Task: estimate the DFT (r2SCAN) result for the Mo$_{2}$VSi$_{6}$(301) surface [Immm].
Answer: surface energy per unit area 2.34 J/m^2